Simulation summary

r2SCAN with semicore states gives the 24 Zn atoms in a-InGaZnO4 (cooling rate 270 K/ps) (defect-free, melt-quenched sample 1) (remark: such values missed their lab check; a learned potential made the glass) a mean abs(C_Q) of Zn-67 over all sites of 24.6 MHz and a mean absolute ⁶⁷Zn quadrupolar coupling constant C_Q over the 21 sites coordinated by 4 O atoms of 23.4 MHz.